DFT results

reaction Si3H8* → SiH3SiH2* + SiH3* on Si-terminated C54-TiSi2(111) precovered with 8.8 Si per nm², surface cell area 1.36 nm² by harmonic transition-state theory on RPBE//rev-vdW-DF2 → log10 of the reverse rate coefficient in s⁻¹ per surface site at 300 °C, for unit coverages of the reacting species -4.3, log10 of the reactive sticking coefficient at 300 °C -16.7
MoF$_{5}$(a) + AlH$_{3}$F(a) → MoHF$_{5}$(a) + AlH$_{2}$F(a) on a Mo(110) surface by harmonic transition-state theory on optB88-vdW//rev-vdW-DF2 (remark: the same calculation in rev-vdW-DF2 missed its lab check on barriers; only an estimate, as no saddle converged; a reactant or product has no intact minimum) → log10 of the reverse rate coefficient in s⁻¹ per surface site at 300 °C, for unit coverages of the reacting species 3.0
reaction P2* → 2 P* on Al-terminated θ-CuAl2(001) by harmonic transition-state theory on optB88-vdW//rev-vdW-DF2 (remark: the same calculation in rev-vdW-DF2 missed its lab check on barriers) → log10 of the reverse rate coefficient in s⁻¹ per surface site at 300 °C, for unit coverages of the reacting species -0.3
CH$_{3}$C(CH$_{3}$)N* → CH$_{3}$C(CH$_{2}$)N* + H* on the Si-terminated TaSi$_{2}$(10$\bar{1}$2) surface by harmonic transition-state theory on r2SCAN+rVV10//rev-vdW-DF2 (remark: the same calculation in rev-vdW-DF2 missed its lab check on barriers; the surface itself rearranges) → log10 of the reverse rate coefficient in s⁻¹ per surface site at 300 °C, for unit coverages of the reacting species 2.1
reaction MoH2Cp2* → MoHCp2* + H* on Si-terminated hexagonal MoSi2(10-11) by harmonic transition-state theory on rev-vdW-DF2 (remark: this method missed its lab check on barriers; the surface itself rearranges) → log10 of the reverse rate coefficient in s⁻¹ per surface site at 300 °C, for unit coverages of the reacting species 2.4
H-transfer step from adsorbed CH$_{3}$CH$_{2}$OH to the Cu(111) surface, CH$_{3}$CH$_{2}$OH* → CH$_{3}$CHOH* + H* by harmonic transition-state theory on RPBE//rev-vdW-DF2 → log10 of the reverse rate coefficient in s⁻¹ per surface site at 300 °C, for unit coverages of the reacting species 11.2, log10 of the reactive sticking coefficient at 300 °C -16.3
the reaction NH3* + Br* → NH2* + HBr* on Mo/N-terminated β-Mo2N(001) by harmonic transition-state theory on RPBE//rev-vdW-DF2 → log10 of the reverse rate coefficient in s⁻¹ per surface site at 300 °C, for unit coverages of the reacting species 11.5
dissociation of adsorbed CH$_{3}$CH$_{2}$CH$_{3}$ into adsorbed CH$_{3}$CH$_{2}$CH$_{2}$ and H on the Ni/Si-terminated NiSi(111) surface by harmonic transition-state theory on RPBE//rev-vdW-DF2 → log10 of the reverse rate coefficient in s⁻¹ per surface site at 300 °C, for unit coverages of the reacting species -4.1, log10 of the reactive sticking coefficient at 300 °C -15.2
the reaction BHOH* → BOH* + H* on Ru(0001) by harmonic transition-state theory on RPBE//rev-vdW-DF2 → log10 of the reverse rate coefficient in s⁻¹ per surface site at 300 °C, for unit coverages of the reacting species 11.1
the reaction IrF* → Ir* + F* on Ir(211) precovered with 16.4 B per nm², 1.09 nm² cell by harmonic transition-state theory on rev-vdW-DF2 (remark: this method missed its lab check on clean surfaces' barriers; the surface itself rearranges; an adsorbed state may be short-lived; the saddle has no imaginary mode on a rigid slab) → log10 of the reverse rate coefficient in s⁻¹ per surface site at 300 °C, for unit coverages of the reacting species -2.5